Calculated properties

Formula	Space group	Case	Theory	Remark	Result
Mn2CoB2	Cmmm	-	PBEsol+DMFT	-	long-time d-shell moment in the paramagnet (maximum over sites) 1.152 Bohr magnetons; maximum instantaneous local moment of a d shell 2.204 Bohr magnetons
CuBa2O3	Immm	-	PBEsol+DMFT	-	long-time d-shell moment in the paramagnet (maximum over sites) 0.055 Bohr magnetons; maximum instantaneous local moment of a d shell 0.688 Bohr magnetons
CuAl2-type FeGe2	-	(100)-oriented surface, d_slab = 11.6 Å	PBEsol+DMFT	-	long-time d-shell moment in the paramagnet (maximum over sites) 0.999 Bohr magnetons; maximum instantaneous local moment of a d shell 1.946 Bohr magnetons; ratio of the quasiparticle effective mass to the band mass 2.511
VAu3	I4/mmm	Ag substituting for Au (site 1 of 2), 1 in 24	PBEsol+DMFT	-	long-time d-shell moment in the paramagnet (maximum over sites) 3.084 Bohr magnetons; maximum instantaneous local moment of a d shell 3.306 Bohr magnetons
Cr2Mg2O7	-	(110)-oriented film, thickness t ≈ 15 Å (ordered-cell indices)	PBEsol+DMFT	-	long-time d-shell moment in the paramagnet (maximum over sites) 1.799 Bohr magnetons; maximum instantaneous local moment of a d shell 2.256 Bohr magnetons
Al5CoCr	P4/mmm	-	PBEsol+DMFT	-	long-time d-shell moment in the paramagnet (maximum over sites) 2.366 Bohr magnetons; maximum instantaneous local moment of a d shell 2.940 Bohr magnetons
SnAuPd4	C2/m	(100)-oriented surface, d_slab = 12.5 Å	PBEsol+DMFT	-	long-time d-shell moment in the paramagnet (maximum over sites) 0.023 Bohr magnetons; maximum instantaneous local moment of a d shell 0.659 Bohr magnetons; ratio of the quasiparticle effective mass to the band mass 1.031
Ti2In3Al3	Pmmm	-	PBEsol+DMFT	-	long-time d-shell moment in the paramagnet (maximum over sites) 0.229 Bohr magnetons; maximum instantaneous local moment of a d shell 1.684 Bohr magnetons; ratio of the quasiparticle effective mass to the band mass 1.176
AlCo2MnSc2	C2/m	-	PBEsol+DMFT	-	long-time d-shell moment in the paramagnet (maximum over sites) 2.251 Bohr magnetons; maximum instantaneous local moment of a d shell 2.796 Bohr magnetons
Ni2PdCo	I-4m2	-	PBEsol+DMFT	-	long-time d-shell moment in the paramagnet (maximum over sites) 1.630 Bohr magnetons; maximum instantaneous local moment of a d shell 1.883 Bohr magnetons
VPd3	Pm-3m	-	PBEsol+DMFT	-	long-time d-shell moment in the paramagnet (maximum over sites) 1.725 Bohr magnetons; maximum instantaneous local moment of a d shell 2.442 Bohr magnetons
Cu4AgNi	P-3m1	(10-10)-oriented surface, d_slab = 4.5 Å	PBEsol+DMFT	-	long-time d-shell moment in the paramagnet (maximum over sites) 0.370 Bohr magnetons; maximum instantaneous local moment of a d shell 1.010 Bohr magnetons; ratio of the quasiparticle effective mass to the band mass 1.945
WZn2MnO6	R3	neutral antisite Mn on the Zn sublattice (6-fold site), simulation box of 40 atoms	PBEsol+DMFT	not the ground state	long-time d-shell moment in the paramagnet (maximum over sites) 4.812 Bohr magnetons; maximum instantaneous local moment of a d shell 4.831 Bohr magnetons
Mo3TiC2N2	P3m1	neutral antisite Ti on the Mo sublattice (site 1 of 3), simulation box of 32 atoms	PBEsol+DMFT	-	long-time d-shell moment in the paramagnet (maximum over sites) 0.191 Bohr magnetons; maximum instantaneous local moment of a d shell 1.729 Bohr magnetons
AlFe2Mn	F-43m	neutral antisite Al on the Mn sublattice, simulation box of 32 atoms	PBEsol+DMFT	-	long-time d-shell moment in the paramagnet (maximum over sites) 2.300 Bohr magnetons; maximum instantaneous local moment of a d shell 2.883 Bohr magnetons
In3Ag2RhLa3	P-62m	-	PBEsol+DMFT	-	long-time d-shell moment in the paramagnet (maximum over sites) 0.073 Bohr magnetons; maximum instantaneous local moment of a d shell 1.189 Bohr magnetons; ratio of the quasiparticle effective mass to the band mass 1.018